{"compound": "cubic GeMn2V (110)", "space_group": "No. 225", "method": "RPBE", "remark": "on (110), nearest to Mn", "DFT-RPBE CO dissociation barrier starting from the gas-phase molecule [eV]": 0.06}
{"compound": "orthorhombic HfN2Ti3 (010)", "space_group": "No. 38", "method": "RPBE", "remark": "on (010), with the saddle 1.37 eV below the gas", "DFT-RPBE CO dissociation barrier starting from the gas-phase molecule [eV]": 0.00}